Compound & Space group & Case & Theory & out-of-plane strain ε_⊥ for the (001) orientation [%] \\
\hline
Mo2N & I41/amd & (001)-plane biaxial strain: -2.4% & GGA-PBEsol & 2.403 \\
PtLi2F6 & P42/mnm & (001)-plane biaxial strain: +1% & GGA-PBEsol & -0.586 \\
K2NiF4-type MnK2F4 & - & (001)-plane biaxial strain: -1% & GGA-PBEsol & 0.763 \\
NbAs & I41md & (001)-plane biaxial strain: -2% & GGA-PBEsol & 2.257 \\
W5Mo2 & I4/mmm & +1.2% biaxial strain in the (001) plane & GGA-PBE & -0.841 \\
TiZrPb2O6 & P4mm & (001)-plane biaxial strain: -1.2% & GGA-PBEsol & 2.396 \\
Cu5Mg2 & I4/mmm & (001)-plane biaxial strain: +3% & GGA-PBE & -3.873 \\
TiZrBa2O6 & P4mm & (001)-plane biaxial strain: +3% & GGA-PBEsol & -1.982 \\
HfZrNb2O8 & P-4m2 & +3% biaxial strain in the (001) plane & GGA-PBE & -1.246 \\
Sr4V3O10 & I4/mmm & +0.5% biaxial strain in the (001) plane & GGA-PBE & -0.492 \\
ordered InP0.5As0.5 & P-4m2 & (001)-plane biaxial strain: +0.5% & GGA-PBEsol & -0.561 \\
LiBGeO4 & I-4 & (001)-plane biaxial strain: -1.2% & GGA-PBEsol & 1.234 \\
NbTaLi2O6 & I4mm & (001)-plane biaxial strain: -0.75% & GGA-PBEsol & 0.782 \\
zircon-type ScPO4 & - & (001)-plane biaxial strain: +2% & GGA-PBE & -1.073 \\
rutile TiO2 & P42/mnm & (001)-plane biaxial strain: -2% & GGA-PBEsol & 1.430 \\
Al7Ni & I4/mmm & (001)-plane biaxial strain: +3.6% & GGA-PBEsol & -1.842 \\